First-principles data

Compound; Symmetry; Case; Theory; Remark; Result
NbIr2Cu; I4/mmm; (100) face, thickness t = 7.9 Å; r2SCAN; -; E_surf 2.9 J/m^2
TiMoNi2Al4; Pmm2; W replacing Mo, substitution level 1/4; r2SCAN+rVV10; -; density of states within about 0.4 eV of the Fermi energy 0.619 states/eV per atom
ordered Mg0.5Hg0.5S; Cm; (010) face, thickness t = 8.2 Å; r2SCAN; -; ionization energy 6.4 eV
half-Heusler MgNiSb; -; Cd replacing Mg, substitution level 1/8; BLYP; -; density of states within about 0.4 eV of the Fermi energy 0.490 states/eV per atom
Hf3Rh3Ni2B; P-62m; neutral Ni monovacancy, 27-site supercell, all Δμ = 0 relative to the elemental phases; PBEsol; -; formation energy E_f 1.7 eV
ordered Ta0.375Nb0.625; Im-3m; -; r2SCAN+SOC; -; mean atomic volume 18 Å3/atom
BaFeN3; C2/m; (010) face, thickness t = 4.4 Å; WC; -; work function 2.0 eV
Ta2Rh3; Fdd2; (100) face, thickness t = 9.4 Å; r2SCAN; -; work function 4.7 eV
RhPd3As8; R-3; (0001) surface, 3.5 Å film; HSE06; -; computed E_gap 0.0 eV
Pb2HfNbO6; I4mm; neutral O monovacancy (site 3 of 3), supercell of 30 atoms; LDA; -; density of states within about 0.4 eV of the Fermi energy 0.350 states/eV per atom
IrGa2O6; Pnnm; (010) face, thickness t = 10.3 Å; r2SCAN; -; E_surf 1.3 J/m^2
Hf5MnSb2; I4/mcm; (101) face, thickness t = 12.2 Å; PBEsol; -; magnetic moment per atom 0.1 μB per atom
Co2Al5; P63/mmc; Rh replacing Co (6-fold site), substitution level 1/8; HSE06; -; substitution energy -1.6 eV
SrRhCoAs2; I-4m2; -; HSE06; -; density of states within about 0.2 eV of the Fermi energy 0.309 states/eV per atom
FeSnPb2O6; R3; -; LDA; doubtful: it relaxed to a cell whose proportions differ from the given one's by over 8%; "density of states within about 0.4 eV of the Fermi energy 0.340 states/eV per atom; degree of spin polarisation around EF -95.67 %; largest on-site spin moment 1.621 μB"
BaAu4Bi; F-43m; -; HSE06; -; Poisson's ratio νH in the Hill approximation 0.371
NiCuTe; P4/nmm; (001) surface, 17.3 Å film; r2SCAN; -; "mean nearest-neighbor separation 2.538 Å; distance between the top and bottom atomic planes of the slab 14.96 Å; shortest interatomic distance d_min 2.468 Å"
NbMoSi; P-62m; (10-10) face, thickness t = 17.9 Å; TASK; -; density of states within about 0.2 eV of the Fermi energy 0.424 states/eV per atom
MgCd2STe2; Cm; (010) face, thickness t = 4.4 Å; r2SCAN; -; computed E_gap 2.9 eV
TiAl2Cl8; C2/c; -; HSE06+D3(BJ); doubtful; computed largest energy gap near the Fermi level 2.931 eV
Sr3Pd6Bi2Sb; P-3m1; neutral Sb-on-Bi antisite, supercell of 36 atoms; r2SCAN; -; "avg. 1NN radial relaxation around the defect (+ outward, − inward) 0.025 Å; largest host-atom relaxation distance 0.105 Å"
YbMgSn; P-62m; (10-10) face, thickness t = 19.5 Å; MS2; doubtful: it includes the strain energy of another functional's geometry; E_surf 1.1 J/m^2
GeSi5C5Sn; P2; neutral C vacancy (site 2 of 3), 24-atom cell; AM05; -; computed energy separation between the highest filled and lowest empty states 0.000 eV
CaZnSbH; R-3m; (11-20) face, thickness t = 8.6 Å; optB88-vdW; -; conduction band minimum below the vacuum level 2.9 eV
CaCuPtGe2; I-4m2; neutral Pt-on-Ge antisite, 25-atom cell; r2SCAN+SOC; -; density of states within about 0.4 eV of the Fermi energy 0.414 states/eV per atom
MgPbSnSe3; P3m1; (11-20) face, thickness t = 8.3 Å; HSE06; -; computed lowest direct bandgap 2.180 eV
Mg3Ni2PdGa3; P-6; -; PBEsol+DMFT; -; "maximum dynamically screened moment of a d shell in the paramagnetic state 0.096 μB; maximum instantaneous local moment of a d shell 0.958 μB; quasi-particle mass in units of the bare band mass 1.123"
TaPt2; I4/mmm; (110) face, thickness t = 4.8 Å; MACE-MPA-0 (machine-learned potential); -; E_surf 1.6 J/m^2
InGa3Se4; -; Al substituting for Ga (site 3 of 3) in a sheet, 1 in 12; PBEsol; doubtful; ionization energy 5.9 eV
SnPbGeBr6; P312; -; LDA; -; computed E_gap 1.6 eV
MgIn4Ga4; I4/mmm; (001) face, thickness t = 4.7 Å; PBEsol; -; "mean nearest-neighbor separation 2.827 Å; distance between the top and bottom atomic planes of the slab 3.138 Å; shortest interatomic distance d_min 2.674 Å"
ZrPdIn5; P4/mmm; -; r2SCAN; -; density of states within about 0.4 eV of the Fermi energy 0.427 states/eV per atom